carbon (Fd-3m), Fe_i migration, diamond-cubic, 1+ charge state, unpaired electrons: 1 by r2SCAN meta-GGA -> migration barrier (in all three dimensions) 1.41 eV
silicon carbide (F-43m), Ga–vacancy pair moving on the Si sublattice, 3C, 2- charge state, unpaired electrons: 3 by HSE06 hybrid DFT (remark: The lowest form has the vacancy as far from the guest as the definition allows, so they may repel, and be kept together only by the definition; If the spin changes on the way, to 1 unpaired electrons, the barrier in r2SCAN could be as low as 3.69 eV; If the spin changes on the way, to 1 unpaired electrons, the barrier in HSE06 could be as low as 3.60 eV) -> migration barrier (in all three dimensions) 3.88 eV, top of the highest hop in which the guest moves 3.07 eV
Ca2Ga2O5 (Ima2), Ca migration by the vacancy mechanism, charge: 2, path: the easiest by HSE06 on a learned potential's paths -> migration barrier 1.73 eV
PbSn3Te4 (Pm-3m), Sn migration by the vacancy mechanism, charge: 2, path: the easiest by HSE06 on a learned potential's paths -> migration barrier 1.29 eV
gallium phosphide (F-43m), Ge_i migration, zinc-blende, neutral charge state by HSE06 hybrid DFT -> migration barrier (in all three dimensions) 0.96 eV
InP (F-43m), Al migration by the interstitial mechanism, zinc-blende, charge +1 by HSE06 hybrid DFT -> migration barrier (in all three dimensions) 0.89 eV
LaAlO3, Al migration by the vacancy mechanism, rhombohedral, charge -3 by r2SCAN meta-GGA (remark: In 80 sites r2SCAN's value is 7.30 eV, so it may not be converged with the cell's size; not checked against measurements) -> migration barrier (one hop, over the shortest distance, 3.79 Å) 7.56 eV
lanthanum oxide, Mg–vacancy pair moving on the La sublattice, hexagonal, 4- charge state by RPA+ on HSE06's orbitals (remark: The guest and the vacancy have formal charges of one sign, so they may repel, and be kept together only by the definition; In earlier runs, with structures that HSE06 relaxed itself, its barrier was 1.38 eV, so r2SCAN's may not suit this or the later methods; this method missed its lab check) -> migration barrier (within the (0 0 1) plane) 1.53 eV
zinc oxide, Ar_i migration, wurtzite, neutral charge state by r2SCAN meta-GGA (remark: this method missed its lab check) -> migration barrier (within the (0 0 1) plane) 0.69 eV
boron nitride, Fe_i migration, hexagonal, neutral charge state, unpaired electrons: 2 by RPA+ on r2SCAN's orbitals (remark: this method missed its lab check) -> migration barrier (within the (0 0 1) plane) 0.67 eV
BAs (F-43m), Pt migration by the interstitial mechanism, zinc-blende, charge 0 by r2SCAN meta-GGA -> migration barrier (in all three dimensions) 1.08 eV
SiGe (F-43m), Zn_i migration, ordered zinc-blende, 2+ charge state by HSE06 hybrid DFT -> migration barrier (in all three dimensions) 0.39 eV
tin monoxide, Na_i migration, tetragonal, 1+ charge state by HSE06 hybrid DFT (remark: this method missed its lab check) -> migration barrier (within the (0 0 1) plane) 0.51 eV
zinc telluride, Ge_i migration, zinc-blende, 2+ charge state by HSE06 hybrid DFT (remark: this method missed its lab check) -> migration barrier (in all three dimensions) 1.39 eV
SiO2 (P3221), H migration by the interstitial mechanism, α-quartz, charge -1 by HSE06 hybrid DFT -> migration barrier (along [0 0 1]) 0.26 eV
silicon nitride, Ca_i migration, β-phase, 2+ charge state by CCSD(T) embedded in RPA+ (remark: this method missed its lab check) -> migration barrier (along [0 0 1]) 0.14 eV
hafnium oxide (P21/c), Sr–vacancy pair moving on the Hf sublattice, monoclinic, 6- charge state by HSE06 hybrid DFT (remark: The guest and the vacancy have formal charges of one sign, so they may repel, and be kept together only by the definition) -> migration barrier (within the (1 0 0) plane) 3.16 eV
Ge (Fd-3m), H migration by the interstitial mechanism, diamond-cubic, charge +1 by r2SCAN meta-GGA -> migration barrier (in all three dimensions) 0.59 eV
titanium dioxide, Cu_i migration, rutile, 1+ charge state by RPA+ on r2SCAN's orbitals (remark: this method missed its lab check) -> migration barrier (along [0 0 1]) 0.05 eV
InGaAs2 (P-4m2), Sb–vacancy pair moving on the As sublattice, ordered zinc-blende, 1+ charge state by HSE06 hybrid DFT -> migration barrier (in all three dimensions) 2.67 eV, top of the highest hop in which the guest moves 2.52 eV
cadmium telluride, Sn_i migration, zinc-blende, 2+ charge state by RPA+ on HSE06's orbitals (remark: this method missed its lab check) -> migration barrier (in all three dimensions) 0.81 eV
ZnSe, W migration by the interstitial mechanism, zinc-blende, charge +3, unpaired electrons: 3 by r2SCAN meta-GGA (remark: this method missed its lab check) -> migration barrier (in all three dimensions) 1.39 eV
Ni (Fm-3m), Zn migration by the vacancy mechanism, fcc, on Ni's site, paired with a vacancy of Ni by r2SCAN meta-GGA -> migration barrier (in all three dimensions) 1.28 eV, top of the highest hop in which the guest moves 0.75 eV, activation energy of diffusion 2.72 eV, vacancy formation energy 1.52 eV, solute-vacancy binding energy (positive if they attract) 0.08 eV
gallium oxide (C2/m), Be_i migration, β-phase, 2+ charge state by r2SCAN meta-GGA -> migration barrier (along [0 1 0]) 0.85 eV, upper bound on the migration barrier (within the (2 0 -1) plane) 1.45 eV, upper bound on the migration barrier (in all three dimensions) 1.54 eV
zinc sulfide (F-43m), Li–vacancy pair moving on the Zn sublattice, zinc-blende, 3- charge state by r2SCAN meta-GGA (remark: The guest and the vacancy have formal charges of one sign, so they may repel, and be kept together only by the definition) -> migration barrier (in all three dimensions) 1.20 eV, top of the highest hop in which the guest moves 0.53 eV
YOF (R-3m), Ta migration by the interstitial mechanism, rhombohedral, charge +2, unpaired electrons: 1 by HSE06 hybrid DFT (remark: In r2SCAN the search met a form with two or more host atoms on other elements' sites, 2.2 eV under the path's top) -> migration barrier (within the (0 0 1) plane) 4.07 eV
ferroelectric lithium niobate, Li_i migration, ion charge: 1, path: the easiest by r2SCAN on a learned potential's paths -> migration barrier 0.81 eV
antiperovskite Sr3SnO (Pm-3m), O vacancy hopping, path: the easiest by r2SCAN+rVV10 on a learned potential's paths -> migration barrier 3.79 eV
CaF2 (Fm-3m), Ga migration by the vacancy mechanism, fluorite-type, on Ca's site, paired with a vacancy of Ca, charge -1 by HSE06 hybrid DFT -> migration barrier (in all three dimensions) 1.63 eV
tungsten disulfide (P63/mmc), Cl–vacancy pair moving on the S sublattice, bulk 2H, 1+ charge state by r2SCAN meta-GGA (remark: At the highest saddle the closed shell isn't the lowest electronic state) -> migration barrier (at least along [1 0 0]) 3.24 eV, top of the highest hop in which the guest moves 2.97 eV, upper bound on the migration barrier (in all three dimensions) 5.35 eV
BaDyCuTe3 (Cmcm), Cu_i migration, ion charge: 1, path: the easiest by HSE06 on a learned potential's paths -> migration barrier 0.76 eV
zirconia, Mg_i migration, monoclinic, 2+ charge state by RPA+ on r2SCAN's orbitals (remark: this method missed its lab check) -> migration barrier (in all three dimensions) 2.60 eV